| formula | symmetry | functional | result |
|---|---|---|---|
| barium tantalum oxide Ba8Ta7O24 | P3m1 | DFT (r2SCAN) | formation energy from the elements -3.2 eV atom⁻¹ |
| ReS2O9Cl | P-1 | hybrid DFT (HSE06) | calculated band gap Eg 4.0 eV |